Computed values

When orthorhombic In4PtRuSr2 (space group Amm2) is calculated with DFT-r2SCAN, the electrons per atom (filled shells, In 5p) is 2.2 and the band centre from the Fermi level (filled shells, In 5p) is -2.59 eV. We ran DFT-r2SCAN on rhombohedral AlZnNiLa (space group R3m) and found that its electrons per atom (filled shells, La 5d) is 2.3, its band centre from the Fermi level (filled shells, La 5d) is -2.11 eV, its electrons per atom (filled shells, La 4f) is 0.2, its band centre from the Fermi level (filled shells, La 4f) is -1.59 eV, its electrons per atom (filled shells, Ni 3d) is 8.9 and its band centre from the Fermi level (filled shells, Ni 3d) is -2.02 eV. When monoclinic Al6Sr13Ge8O (space group C2/m) is calculated with DFT-r2SCAN, the electrons per atom (filled shells, O 2p) is 5.4 and the band centre from the Fermi level (filled shells, O 2p) is -3.75 eV. We ran r2SCAN+rVV10 on hexagonal In5Ca3Br12 (space group P-62m) and found that its electrons per atom (filled shells, In 5s) is 1.8, its band centre from the Fermi level (filled shells, In 5s) is -2.72 eV, its electrons per atom (filled shells, In 5p) is 0.9, its electrons per atom (filled shells, Br 4p) is 5.5 and its band centre from the Fermi level (filled shells, Br 4p) is -2.72 eV. We ran DFT-r2SCAN on Tb3Ir3Ga8 (space group Immm) and found that its electrons per atom (filled shells, Tb 5d) is 2.2, its band centre from the Fermi level (filled shells, Tb 5d) is -2.76 eV, its electrons per atom (filled shells, Ir 5d) is 8.0, its band centre from the Fermi level (filled shells, Ir 5d) is -2.90 eV, its electrons per atom (filled shells, Ga 4s) is 1.0 and its band centre from the Fermi level (filled shells, Ga 4s) is -7.05 eV. When orthorhombic GaIn5La2 (space group Amm2) is calculated with DFT-r2SCAN, the electrons per atom (filled shells, La 5d) is 2.3, the band centre from the Fermi level (filled shells, La 5d) is -2.07 eV, the electrons per atom (filled shells, La 4f) is 0.1, the band centre from the Fermi level (filled shells, La 4f) is -1.20 eV, the electrons per atom (filled shells, In 5s) is 1.1 and the band centre from the Fermi level (filled shells, In 5s) is -5.25 eV. We ran r2SCAN+rVV10 on monoclinic LaCsSiS4 (space group P21/m) and found that its electrons per atom (filled shells, S 3p) is 4.8 and its band centre from the valence band top (filled shells, S 3p) is -1.70 eV. When triclinic C32H40Cl4N2Pd (space group P-1) is calculated with r2SCAN+rVV10, the electrons per atom (filled shells, N 2p) is 2.5, the band centre from the valence band top (filled shells, N 2p) is -6.74 eV, the electrons per atom (filled shells, H 1s) is 0.7, the band centre from the valence band top (filled shells, H 1s) is -5.84 eV, the electrons per atom (filled shells, Pd 4d) is 8.8 and the band centre from the valence band top (filled shells, Pd 4d) is -1.40 eV. When orthorhombic CdTlCsF6 (space group Imma) is calculated with DFT-r2SCAN, the electrons per atom (filled shells, Cd 4d) is 9.9, the band centre from the valence band top (filled shells, Cd 4d) is -5.00 eV, the electrons per atom (filled shells, F 2p) is 5.7 and the band centre from the valence band top (filled shells, F 2p) is -2.19 eV. We ran DFT-r2SCAN on trigonal NbTiAs2 (space group P-3m1) and found that its electrons per atom (filled shells, As 4p) is 3.7 and its band centre from the Fermi level (filled shells, As 4p) is -3.81 eV. When rhombohedral InPd6Ba2B (space group R-3m) is calculated with DFT-r2SCAN, the electrons per atom (filled shells, Ba 5p) is 5.9, the band centre from the Fermi level (filled shells, Ba 5p) is -13.50 eV, the electrons per atom (filled shells, Pd 4d) is 9.4, the band centre from the Fermi level (filled shells, Pd 4d) is -2.93 eV, the electrons per atom (filled shells, In 5s) is 1.4 and the band centre from the Fermi level (filled shells, In 5s) is -6.05 eV. We ran DFT-r2SCAN on LaMnCoP2 (space group I-4m2) and found that its electrons per atom (filled shells, La 5d) is 2.2, its electrons per atom (filled shells, La 4f) is 0.2, its band centre from the Fermi level (filled shells, La 4f) is -2.01 eV, its electrons per atom (filled shells, Mn 3d) is 5.8, its band centre from the Fermi level (filled shells, Mn 3d) is -2.74 eV and its electrons per atom (filled shells, Co 3d) is 7.9. When Mn2Rh3Pt3 (space group Pmmm) is calculated with DFT-r2SCAN, the electrons per atom (filled shells, Mn 3d) is 5.5, the band centre from the Fermi level (filled shells, Mn 3d) is -2.90 eV, the electrons per atom (filled shells, Rh 4d) is 8.3, the band centre from the Fermi level (filled shells, Rh 4d) is -2.66 eV, the electrons per atom (filled shells, Pt 5d) is 8.9 and the band centre from the Fermi level (filled shells, Pt 5d) is -3.75 eV. We ran DFT-r2SCAN on orthorhombic PdNi2Mo (space group Pmmm) and found that its electrons per atom (filled shells, Mo 4d) is 5.3, its band centre from the Fermi level (filled shells, Mo 4d) is -3.18 eV, its electrons per atom (filled shells, Ni 3d) is 8.8, its band centre from the Fermi level (filled shells, Ni 3d) is -2.05 eV, its electrons per atom (filled shells, Pd 4d) is 9.3 and its band centre from the Fermi level (filled shells, Pd 4d) is -3.62 eV. When Cu4PtO5 (space group P2/m) is calculated with r2SCAN+U, the electrons per atom (filled shells, Cu 3d) is 9.3, the band centre from the valence band top (filled shells, Cu 3d) is -4.55 eV, the electrons per atom (filled shells, Pt 5d) is 8.3, the band centre from the valence band top (filled shells, Pt 5d) is -2.68 eV, the electrons per atom (filled shells, O 2p) is 5.1 and the band centre from the valence band top (filled shells, O 2p) is -4.76 eV. When hexagonal InAuSm (space group P-62m) is calculated with DFT-r2SCAN, the electrons per atom (filled shells, Sm 5d) is 2.2, the band centre from the Fermi level (filled shells, Sm 5d) is -2.45 eV, the electrons per atom (filled shells, Au 5d) is 9.5, the band centre from the Fermi level (filled shells, Au 5d) is -5.18 eV, the electrons per atom (filled shells, In 5s) is 1.2 and the band centre from the Fermi level (filled shells, In 5s) is -5.88 eV. We ran r2SCAN+U on monoclinic NiTi4O20P4 (space group P21/c) and found that its electrons per atom (filled shells, Ni 3d) is 8.1, its band centre from the valence band top (filled shells, Ni 3d) is -2.55 eV, its electrons per atom (filled shells, Ti 3d) is 1.9, its band centre from the valence band top (filled shells, Ti 3d) is -3.48 eV, its electrons per atom (filled shells, P 3p) is 1.0 and its band centre from the valence band top (filled shells, P 3p) is -5.27 eV. We ran DFT-r2SCAN on Sm10Au3As8O10 (space group I4/m) and found that its electrons per atom (filled shells, As 4p) is 3.6, its band centre from the Fermi level (filled shells, As 4p) is -3.22 eV, its electrons per atom (filled shells, O 2p) is 4.8 and its band centre from the Fermi level (filled shells, O 2p) is -4.76 eV. When tetragonal InPt2Ca5 (space group I4/mcm) is calculated with DFT-r2SCAN, the electrons per atom (filled shells, Pt 5d) is 9.5, the band centre from the Fermi level (filled shells, Pt 5d) is -3.03 eV, the electrons per atom (filled shells, In 5s) is 1.7, the band centre from the Fermi level (filled shells, In 5s) is -5.22 eV, the electrons per atom (filled shells, In 5p) is 3.6 and the band centre from the Fermi level (filled shells, In 5p) is -1.00 eV. We ran DFT-r2SCAN on Ag5F8 (space group C2/m) and found that its electrons per atom (filled shells, Ag 4d) is 9.5, its band centre from the Fermi level (filled shells, Ag 4d) is -2.29 eV, its electrons per atom (filled shells, F 2p) is 5.7 and its band centre from the Fermi level (filled shells, F 2p) is -3.93 eV. When triclinic CoBO3 (space group P-1) is calculated with r2SCAN+U, the electrons per atom (filled shells, Co 3d) is 6.8, the band centre from the valence band top (filled shells, Co 3d) is -4.24 eV, the electrons per atom (filled shells, B 2p) is 1.0, the band centre from the valence band top (filled shells, B 2p) is -4.67 eV, the electrons per atom (filled shells, O 2p) is 5.0 and the band centre from the valence band top (filled shells, O 2p) is -3.09 eV. We ran DFT-r2SCAN on tetragonal Pt2CaSr2 (space group P4/mbm) and found that its electrons per atom (filled shells, Pt 5d) is 9.5 and its band centre from the Fermi level (filled shells, Pt 5d) is -2.71 eV. We ran DFT-r2SCAN on orthorhombic PtRh3Fe4 (space group Pmma) and found that its electrons per atom (filled shells, Fe 3d) is 6.4, its band centre from the Fermi level (filled shells, Fe 3d) is -3.83 eV, its electrons per atom (filled shells, Rh 4d) is 8.4, its band centre from the Fermi level (filled shells, Rh 4d) is -3.16 eV, its electrons per atom (filled shells, Pt 5d) is 9.0 and its band centre from the Fermi level (filled shells, Pt 5d) is -4.20 eV. We ran DFT-r2SCAN on Zr2MnGa8 (space group P4/mmm) and found that its electrons per atom (filled shells, Ga 4p) is 2.0 and its band centre from the Fermi level (filled shells, Ga 4p) is -4.06 eV. When IrNb3Te6 (space group P6322) is calculated with DFT-r2SCAN, the electrons per atom (filled shells, Te 5p) is 4.1 and the band centre from the Fermi level (filled shells, Te 5p) is -3.91 eV. When tetragonal Sc3MgS4 (space group I4/mmm) is calculated with DFT-r2SCAN, the electrons per atom (filled shells, Sc 3d) is 2.0, the electrons per atom (filled shells, S 3p) is 4.9 and the band centre from the Fermi level (filled shells, S 3p) is -5.62 eV. When tetragonal GdNaOSe (space group I-4m2) is calculated with DFT-r2SCAN, the electrons per atom (filled shells, Se 4p) is 5.1 and the band centre from the valence band top (filled shells, Se 4p) is -1.50 eV. We ran r2SCAN+U on LiCeP4O12 (space group C2/c) and found that its electrons per atom (filled shells, Ce 5d) is 1.0, its band centre from the valence band top (filled shells, Ce 5d) is -6.09 eV, its electrons per atom (filled shells, Ce 4f) is 1.2, its band centre from the valence band top (filled shells, Ce 4f) is -0.21 eV, its electrons per atom (filled shells, P 3p) is 1.0 and its band centre from the valence band top (filled shells, P 3p) is -7.70 eV. When tetragonal Co2Fe (space group I4/mmm) is calculated with DFT-r2SCAN, the electrons per atom (filled shells, Fe 3d) is 6.7, the band centre from the Fermi level (filled shells, Fe 3d) is -3.28 eV, the electrons per atom (filled shells, Co 3d) is 7.7 and the band centre from the Fermi level (filled shells, Co 3d) is -2.97 eV. We ran DFT-r2SCAN on orthorhombic Ag2Sc5 (space group Ibam) and found that its electrons per atom (filled shells, Sc 3d) is 1.9, its band centre from the Fermi level (filled shells, Sc 3d) is -1.16 eV, its electrons per atom (filled shells, Ag 4d) is 9.7 and its band centre from the Fermi level (filled shells, Ag 4d) is -5.49 eV. When RhSn (space group P63/mmc) is calculated with DFT-r2SCAN, the electrons per atom (filled shells, Rh 4d) is 8.5, the band centre from the Fermi level (filled shells, Rh 4d) is -2.43 eV, the electrons per atom (filled shells, Sn 5s) is 1.4, the band centre from the Fermi level (filled shells, Sn 5s) is -7.64 eV, the electrons per atom (filled shells, Sn 5p) is 2.4 and the band centre from the Fermi level (filled shells, Sn 5p) is -3.31 eV. When hexagonal Ga2HgMg3Gd3 (space group P-62m) is calculated with DFT-r2SCAN, the electrons per atom (filled shells, Ga 4s) is 1.3, the band centre from the Fermi level (filled shells, Ga 4s) is -6.00 eV, the electrons per atom (filled shells, Ga 4p) is 2.9 and the band centre from the Fermi level (filled shells, Ga 4p) is -1.43 eV.